Formula, Space group, System, Method, Theoretical band gap [eV]
Sr₄P₂ClBr, "P2/m, no. 10", -, HSE06 hybrid DFT, 2.3
Hf2ZrSnO8, P-42m, -, Hartree-Fock, 14.7
GaCo₃Y₄, "Pmm2, no. 25", -, PBEsol+DMFT, 0.0
TaRb₃Se₃Te, "Cmc2₁, no. 36", -, HSE06 hybrid DFT, 2.7
IrFe₄, -, "(110) slab, thickness ≈ 9 Å, indexed as {310} in the underlying cubic cell, Mo substituted for the outermost Fe", GGA-PBEsol, 0.0
Sn₄Rh₃, -, "(100) slab, approximately 12 Å thick, with Co on the outermost Rh sites", HSE06 hybrid DFT, 0.0
CoKRb₂H₆, "Fm3̄m, no. 225", -, BEEF-vdW, 1.9
Hf3S2Se3Te, Cm, "sheet, 1 layer", optB86b-vdW, 0.2